DFT results

We ran r2SCAN on r2SCAN+rVV10 geometries on a surface Mo atom (bonded to 10 Mo, and to C and Al of the adsorbate; 0.2 Å above the adsorbate-free surface's top heavy atom) beside the adsorbed product of the step AlHMe2 → AlMe2* + H* on bare Mo(110) surface (θ = 0.89 nm⁻²) (remark: the product may have lower forms) and found that its Bader charge of Mo (ground state) is 0.17 e and its Bader charge of Mo (with the core hole, counting its charge) is -0.30 e.